Within r2SCAN, KTa2RuSe3 [#11] is found to have a spin polarisation of the current, negative for the minority spin of 0.00 %, a lowest plasma frequency of any direction of 0.28 eV, a highest plasma frequency in r2SCAN of 2.93 eV, a resistivity times mean free path of 69.3 10⁻¹⁶ Ω m², a resistivity times mean free path, along the best axis of 24.4 10⁻¹⁶ Ω m² and a root-mean-square Fermi velocity of 3.45 10⁵ m/s.

Within r2SCAN, the (100) facet of Mn2TiGe [#225] is found to have a surface energy of 1.50 J/m2.

Tl2VO3 [Pm] was studied in r2SCAN+U (remark: the magnetic order is undecided), where its largest atomic moment equals 0.75 μB, its magnetisation equals 0.10 T and its lead of parallel spins over the best other order equals 1 meV per magnetic atom.

The (110) facet of lutetium oxyhydride (LuHO) [#216] was studied in r2SCAN, where its ionization energy equals 5.13 eV.

BiZn4Sb7O16 [#1] was studied in r2SCAN+rVV10, where its bulk modulus equals 41 GPa.

Cs2TiMo3O12 [P321] was studied in r2SCAN, where its calculated band gap equals 3.52 eV.

KSnS2 [R-3m] was studied in r2SCAN, where its density equals 3.61 g/cm³, its energy above competing phases equals 121 meV/atom, its cohesive energy equals 3.33 eV/atom and its states at Fermi level equals 0.88 per eV per atom.

Within r2SCAN+rVV10, TeSe2 [#147] is found to have a volume of 27.7 Å³/atom.

EuNiIn4 [#63] was studied in r2SCAN, where its density equals 8.17 g/cm³, its energy above competing phases equals -8 meV/atom, its cohesive energy equals 3.17 eV/atom and its states at Fermi level equals 0.39 per eV per atom.

Within r2SCAN, Mn2FeH5 [#129] is found to have a net moment of 0.00 μB/atom.

Within HSE06, Li16Al4SiTe12 [I23] is found to have a calculated least direct gap of 2.64 eV, a density of 3.79 g/cm³ and an energy above competing phases of 92 meV/atom.

Within HSE06, on the structure from r2SCAN, of the electrons alone, at long wavelengths, RbV3Mo2O14 [Cm] is found to have a birefringence in HSE06 of 0.378 and a refractive index in HSE06 of 1.945.

Ruddlesden-Popper barium orthostannate [#139] was studied in r2SCAN+rVV10, where its net moment equals 0.00 μB/atom.

Pb2Te3 [#15] was studied in r2SCAN, where its electronic permittivity equals 19.11.

Li2HfTiIr2GeSi [P-4m2] (temperature: 900, bands: hse06, carriers: holes, doping: 19) was studied in phonons at Γ and the response to a field (r2SCAN), where its static permittivity, as AMSET was given it equals 27.2 and its polar phonon's effective energy equals 32 meV.

Within r2SCAN, W3C2 [#167] is found to have a calculated band gap of 0.00 eV.

Within r2SCAN, TaNbVIr3Ge3 [#44] is found to have a net moment of 0.00 μB/atom.

Within DD-RSH-CAM with spin-orbit coupling, magnesium gallate (MgGa2O4) [#91] is found to have a calculated band gap of 6.35 eV.

Sc2SbTe [#166] (spin-orbit: if heavy) was studied in Ziman's formula (on r2SCAN's electron-phonon coupling, with PBEsol's spin-orbit correction), where its rise of the phonon-limited resistivity with temperature at 300 K in r2SCAN, with any correction for spin-orbit coupling equals 0.362 % per K.

YMg4Nb3 [P4/mmm] was studied in r2SCAN, where its net moment equals 0.00 μB/atom.

ordered Mg0.25Hg0.75Te [#121] was studied in HSE06, where its calculated least direct gap equals 0.80 eV.

Si13C14P [R3] was studied in r2SCAN, where its shear modulus equals 189 GPa and its Young's modulus equals 445 GPa.

Within r2SCAN, ZnBiSb [#92] is found to have a net moment of 0.00 μB/atom.

BaIr2Be2 [#70] was studied in r2SCAN, with independent particles, where its film's extinction coefficient k at 193 nm equals 1.36, its film's refractive index n at 193 nm equals 1.50 and its thickness for an optical density of 3 at 193 nm equals 80 nm.

Within HSE06, double perovskite La2MgGeO6 is found to have a calculated band gap of 6.00 eV.

aluminum diboride (AlB2) [#141] was studied in r2SCAN, where its volume equals 8.3 Å³/atom.

HgAlAsTe [Pmm2] was studied in r2SCANh, where its net moment equals 0.00 μB/atom.

Within r2SCAN, BeSiB2O6 [#43] is found to have a volume of 8.1 Å³/atom.

Within r2SCAN+U, Ac2Cu2O5 [#55] is found to have a mean linear thermal expansion at 300 K in the full quasi-harmonic approximation by r2SCAN+U of 13.8 10⁻⁶/K and a share of the positive part of the expansion at 300 K that modes with a negative Grüneisen parameter cancel, by r2SCAN+U of 0.00 %.

Within r2SCAN, LiRu7N [#44] (spin-restricted) is found to have a volume of 12.5 Å³/atom.

Within r2SCAN, LuSn3 [Cmcm] is found to have a density of 8.57 g/cm³, an energy above competing phases of 18 meV/atom, a cohesive energy of 3.89 eV/atom and a states at Fermi level of 0.34 per eV per atom.

Within r2SCAN, LiSiS [#164] is found to have an energy of formation of -0.91 eV/atom.